wurtzite ZnO [P63mc], Pt on Zn's site, net spin 2 μB at charge +2 and 1 μB at charge +1; r2SCAN (remark: the spin is unsure); offset ΔQ of the potential energy curve minima for charge states +2 and +1 6.76 amu^½ Å; peak atomic displacement for the +2/+1 charge-state pair 0.34 angstrom
cubic BAs [F-43m], Ge on B's site, net spin 0 μB at charge +1 and 1 μB at charge 0; r2SCAN (remark: one charge would lose its carrier to a band); offset ΔQ of the potential energy curve minima for charge states +1 and 0 0.34 amu^½ Å; peak atomic displacement for the +1/0 charge-state pair 0.02 angstrom
cubic BN, N_B defect, spin-polarized, total moment 1 μB at charge state -1 and 0 μB at charge state -2, not the lowest-energy structure but a metastable one at charge state -1; DD-r2SCAN; offset ΔQ of the potential energy curve minima for charge states -1 and -2 0.96 amu^½ Å; peak atomic displacement for the -1/-2 charge-state pair 0.16 angstrom
sapphire (Al₂O₃), Pt_Al defect, total magnetization (μB): 1 for q = +2, 0 for q = +1; HISS; offset ΔQ of the potential energy curve minima for charge states +2 and +1 1.27 amu^½ Å; peak atomic displacement for the +2/+1 charge-state pair 0.16 angstrom
bixbyite In₂O₃ [Ia3̄, no. 206], Ag_In defect, In site with 6 O ligands, mean bond length 2.19 Å, net spin moment 0 μB when the charge is 0 and 1 μB when it is -1; HISS; offset ΔQ of the potential energy curve minima for charge states 0 and -1 2.13 amu^½ Å; peak atomic displacement for the 0/-1 charge-state pair 0.21 angstrom
N vacancy close to the GaN(0001)/Al₂SiO₅ interface, d = 0.8 Å from interface 2 into GaN, (0001̄) N-face of GaN abutting Al₂SiO₅, NN: 3 Ga + 1 Si; HSE06 (remark: one site in one model; one charge is only metastable; includes a wider rearrangement of the stack; this method missed its lab check; includes rebonding); total mass-weighted displacement, +1/-1 17.2 amu^½ Å
β-Si₃N₄, (Mg_Si–Hᵢ) defect complex, spin-polarized, total moment 1 μB at charge state 0 and 0 μB at charge state -1, not the lowest-energy structure but a metastable one at charge state -1; DD-r2SCAN; offset ΔQ of the potential energy curve minima for charge states 0 and -1 1.06 amu^½ Å; peak atomic displacement for the 0/-1 charge-state pair 0.10 angstrom
4H-SiC, Al_C defect, C_h site, net magnetic moment 2 μB when the charge is +1 and 1 μB when it is 0; HSE06 (remark: the same atoms are lower as another defect; the spin is unsure); offset ΔQ of the potential energy curve minima for charge states +1 and 0 0.86 amu^½ Å; peak atomic displacement for the +1/0 charge-state pair 0.08 angstrom
monoclinic HfO₂ [P2₁/c, no. 14], (Ca_Hf–Hᵢ) defect complex, spin-polarized, total moment 1 μB at charge state -2 and 0 μB at charge state -3, not the lowest-energy structure but a metastable one at charge state -2; HSE06 (remark: one charge is never the lowest (negative U); the pair isn't bound at some charges); offset ΔQ of the potential energy curve minima for charge states -2 and -3 4.18 amu^½ Å; peak atomic displacement for the -2/-3 charge-state pair 0.54 angstrom
wurtzite AlN [P63mc], Ga on Al's site next to a vacancy of Al, net spin 2 μB at charge +1 and 3 μB at charge 0; HISS (remark: may be a broken-symmetry spin state); offset ΔQ of the potential energy curve minima for charge states +1 and 0 1.07 amu^½ Å; peak atomic displacement for the +1/0 charge-state pair 0.10 angstrom
rhombohedral perovskite LaAlO₃, Ca_La defect, total magnetization (μB): 2 for q = +1, 1 for q = 0; HISS; offset ΔQ of the potential energy curve minima for charge states +1 and 0 2.79 amu^½ Å; peak atomic displacement for the +1/0 charge-state pair 0.19 angstrom
GaAs, Mo_Ga defect, total magnetization (μB): 2 for q = +1, 1 for q = 0; HISS (remark: the spin is unsure); offset ΔQ of the potential energy curve minima for charge states +1 and 0 1.10 amu^½ Å; peak atomic displacement for the +1/0 charge-state pair 0.03 angstrom
ordered Hf₀.₅Zr₀.₅O₂ [Pc, no. 7], (Y_Zr–Hᵢ) defect complex, spin-polarized, total moment 1 μB at charge state +1 and 0 μB at charge state 0, not the lowest-energy structure but a metastable one at charge state 0; HISS (remark: the same atoms are lower as another defect); offset ΔQ of the potential energy curve minima for charge states +1 and 0 3.39 amu^½ Å; peak atomic displacement for the +1/0 charge-state pair 0.17 angstrom
O_i near the m-HfO₂(001)/a-SiO₂ interface, distance to interface 1 = 5.5 Å, in a-SiO₂, CN(O) = 1 at q = +2, CN(Si) = 2 at q = -2; HSE06 (remark: one site in one model; a metastable level; includes a wider rearrangement of the stack; the defect moves or rebonds away from this site; its depth differs with its charge; this method missed its lab check; includes rebonding); total mass-weighted displacement, +2/+1 14.4 amu^½ Å
hexagonal La₂O₃ [P3̄m1, no. 164], Ni_La defect, spin-polarized, total moment 2 μB at charge state -1 and 1 μB at charge state -2, not the lowest-energy structure but a metastable one at charge state -2; r2SCAN (remark: it has rearranged away from the named sites); offset ΔQ of the potential energy curve minima for charge states -1 and -2 7.99 amu^½ Å; peak atomic displacement for the -1/-2 charge-state pair 0.91 angstrom
monoclinic Ga₂O₃, Au_Ga defect, Ga site with 6 O ligands, mean bond length 2.00 Å, net spin moment 0 μB when the charge is +2 and 1 μB when it is +1; HSE06; offset ΔQ of the potential energy curve minima for charge states +2 and +1 2.15 amu^½ Å; peak atomic displacement for the +2/+1 charge-state pair 0.24 angstrom
C [Fd3̄m, no. 227], (V_C–V_C) defect complex, total magnetization (μB): 2 for q = 0, 1 for q = -1; HISS (remark: the spin is unsure; may be a broken-symmetry spin state); offset ΔQ of the potential energy curve minima for charge states 0 and -1 0.37 amu^½ Å; peak atomic displacement for the 0/-1 charge-state pair 0.06 angstrom
anatase TiO₂, Sc_Ti defect, total magnetization (μB): 0 for q = +1, 1 for q = 0; HISS (remark: the same atoms are lower as another defect; the spin is unsure; may be a broken-symmetry spin state); offset ΔQ of the potential energy curve minima for charge states +1 and 0 2.64 amu^½ Å; peak atomic displacement for the +1/0 charge-state pair 0.22 angstrom
diamond cubic Si [Fd-3m], Sn on Si's site next to interstitial Ni, net spin 1 μB at charge +1 and 0 μB at charge 0; DD-r2SCAN (remark: the pair isn't bound at some charges); offset ΔQ of the potential energy curve minima for charge states +1 and 0 1.71 amu^½ Å; peak atomic displacement for the +1/0 charge-state pair 0.19 angstrom
bixbyite Y₂O₃, Fe_Y defect, Y site type: 6 × O at mean 2.28 Å, spin polarization 4 μB at q = -1 and 3 μB at q = -2, metastable minimum used for q = -1; HISS; offset ΔQ of the potential energy curve minima for charge states -1 and -2 4.09 amu^½ Å; peak atomic displacement for the -1/-2 charge-state pair 0.46 angstrom
substitutional carbon on the silicon site in the vicinity of the polar-face 4H-SiC/SiO₂ interface, interface 2, 4H-SiC (0001̄) (C face)/amorphous SiO₂, d = 1.3 Å into the SiO₂, site bonded to 4 O atoms; HSE06 (remark: one site in one model; this method missed its lab check; includes rebonding); total mass-weighted displacement, +2/0 5.4 amu^½ Å
GaP, Ta_Ga defect, total magnetization (μB): 2 for q = 0, 1 for q = -1; HSE06 (remark: the spin is unsure); offset ΔQ of the potential energy curve minima for charge states 0 and -1 0.96 amu^½ Å; peak atomic displacement for the 0/-1 charge-state pair 0.04 angstrom
GaN, (Cd_Ga–Cd_Ga) defect complex, total magnetization (μB): 2 for q = 0, 1 for q = -1; HSE06; offset ΔQ of the potential energy curve minima for charge states 0 and -1 1.11 amu^½ Å; peak atomic displacement for the 0/-1 charge-state pair 0.05 angstrom
α-quartz SiO₂, (As_Si–C_O) defect complex, total magnetization (μB): 1 for q = +2, 0 for q = +1; HISS (remark: it has rearranged away from the named sites; the same atoms are lower as another defect); offset ΔQ of the potential energy curve minima for charge states +2 and +1 3.00 amu^½ Å; peak atomic displacement for the +2/+1 charge-state pair 0.22 angstrom
Ga_As substitutional defect near the Al₂O₃/In₀.₅Ga₀.₅As(001) interface (cation-terminated In₀.₅Ga₀.₅As face), in In₀.₅Ga₀.₅As, 0.7 Å from Al₂O₃/In₀.₅Ga₀.₅As interface 2, lower cation-terminated In₀.₅Ga₀.₅As(001) face, site coordinated by 2 Ga and 2 In; HSE06 (remark: one site in one model; a metastable level; includes a wider rearrangement of the stack; the defect moves or rebonds away from this site; not converged with the cell's size; this method missed its lab check; includes rebonding); total mass-weighted displacement, +1/0 11.2 amu^½ Å
interstitial-type N defect near the boundary of a SiO₂ layer on Si₃N₄, 1.1 Å past interface 2 into the amorphous SiO₂, for q = +1 bound to 1 N + 1 Si, for q = -3 bound to 3 Si; HSE06 (remark: one site in one model; its depth differs with its charge; this method missed its lab check; includes rebonding); total mass-weighted displacement, +1/-1 19.1 amu^½ Å
an O vacancy near the interface of amorphous HfO2 on monolayer WSe2, 1.5 Å into the amorphous HfO2 from interface 2, at a site bonded to 3 Hf; HSE06+D3(BJ) (remark: one site in one model; one charge is only metastable; a nearby site is lower; a lower state of another sort isn't counted; a lower structure may be missing; this method missed its lab check; includes rebonding); total mass-weighted displacement, +2/+1 12.4 amu^½ Å
As vacancy near the Al₂O₃/GaAs(001) interface with As termination, 9.4 Å into the GaAs from interface 1, the upper As-terminated (001) face of GaAs against Al2O3, at a site bonded to 4 Ga; HSE06 (remark: one site in one model; the defect moves or rebonds away from this site; not converged with the cell's size; this method missed its lab check; includes rebonding); total mass-weighted displacement, -1/-3 22.4 amu^½ Å
InGaZnO₄ [P2/m, no. 10], (N_O–Si_Ga) defect complex, ordered-cation model, O site with local environment Ga×2, Zn×2, mean 2.03 Å, N↑ − N↓ equivalent to 1 μB at q = +1 and 0 μB at q = 0; HSE06; offset ΔQ of the potential energy curve minima for charge states +1 and 0 4.03 amu^½ Å; peak atomic displacement for the +1/0 charge-state pair 0.40 angstrom
quartz-type GeO₂, Hᵢ defect, total magnetization (μB): 0 for q = +1, 1 for q = 0; HSE06 (remark: one charge is never the lowest (negative U)); offset ΔQ of the potential energy curve minima for charge states +1 and 0 6.11 amu^½ Å; peak atomic displacement for the +1/0 charge-state pair 0.47 angstrom
zinc-blende InP [F-43m], Ru on In's site, net spin 0 μB at charge +1 and 1 μB at charge 0; HSE06; offset ΔQ of the potential energy curve minima for charge states +1 and 0 2.51 amu^½ Å; peak atomic displacement for the +1/0 charge-state pair 0.14 angstrom
Ge, (B_Ge–V_Ge) defect complex, total magnetization (μB): 1 for q = -2, 0 for q = -3; HISS (remark: the pair isn't bound at some charges); offset ΔQ of the potential energy curve minima for charge states -2 and -3 2.83 amu^½ Å; peak atomic displacement for the -2/-3 charge-state pair 0.21 angstrom